Formula	Symmetry	Case	Method	Remark	Result
CuC3NH4I	-	two-dimensional (2D) nanosheet	HSE	-	computed largest spacing between adjacent energy levels near the Fermi level 2.014 eV; computed highest occupied to lowest unoccupied eigenvalue gap 2.014 eV
(10-10)-oriented FePdTe2 surface	No. 164	10.3 Å thin film	GGA-PBEsol	-	net spin moment 0.40 μB per atom
W4ZrO12	No. 139	Ta_W defect, 1-in-8 replacement	r²SCAN	-	lattice parameter a 7.636 angstrom; c 7.325 angstrom; mean dopant–neighbour distance over the 6 closest atoms 1.975 angstrom; ΔV/V (per-atom volumes) 0.355 %
Sc3MnNi2	P4/mmm	-	r²SCAN	-	enthalpy of formation -0.33 eV per atom
AlInAg2Sc4	No. 166	Vac_Sc^× defect (next to 4 Ag, 1 Al, 3 In and 6 Sc), 32-atom supercell, referenced to the pure elements	r2SCAN+SOC	doubtful: it includes the strain energy of another functional's geometry	formation energy E_f 1.95 eV
Pd2Au2Cu	C2/m	(110) surface, 7.1 Å film	PET-OMAD-S (machine-learned potential)	-	specific surface energy 1.60 J/m^2
GaPt9Hf2	No. 123	Vac_Hf^× defect, 24-atom supercell, referenced to the pure elements	rMS-RPBEl	doubtful: it includes the strain energy of another functional's geometry	formation energy E_f 5.86 eV
In2Zn3Ge3N8	No. 35	Vac_In^× defect (site 1 of 2), cell size N_atoms = 32	EV93	doubtful: the cell, or its vacuum, may be too small for this result	mean density of states in a window of roughly ±0.4 eV centred on EF 0.155 states/eV per atom
Pd6Ba2BAs	No. 166	-	GGA-PBEsol	-	mean density of states in a window of roughly ±0.4 eV centred on EF 0.506 states/eV per atom
InMgCa	No. 157	Mg_Ca^× defect, 27-atom supercell, referenced to the pure elements	BEEF-vdW	doubtful: it includes the strain energy of another functional's geometry	formation energy E_f 0.80 eV
TaHfS2Se2	No. 12	two-dimensional (2D) nanosheet, 1 monolayer	HISS	doubtful	vacuum work function 5.07 eV
(010)-oriented Cu2TlKCl4 surface	No. 23	7.4 Å thin film	r²SCAN	doubtful: the cells may differ in a second way, such as a distortion that only some of them made, so their differences needn't come from the stated change	EA 3.20 eV